{"formula": "USSe", "sg": "Pnma", "xc": "PBEsol", "formation energy from the elements [eV/atom]": -1.28}